LDA predicts that AgGa4AlTe8 (space group P-42m) (remark: without LO-TO splitting) has a highest-frequency Γ mode without LO–TO splitting of 317 cm^-1. r2SCAN+SOC predicts that RuCu2Al (space group Pmmm) has a DOS near E_F (about ±0.2 eV) of 0.328 states/eV per atom and an average Fermi velocity of 5.296 10⁵ m/s. rSCAN gives Be3Sb2 (beryllium antimonide) (space group P-3m1) a DOS near E_F (about ±0.2 eV) of 0.186 states/eV per atom. r2SCAN predicts that TiAl2 (space group Cmcm) (lattice fixed to that of MoAl2) (remark: doubtful) has an isotropically averaged Drude plasma energy of 4.092 eV and an orientation-averaged ρλ product of 13.29 10⁻¹⁶ Ω m².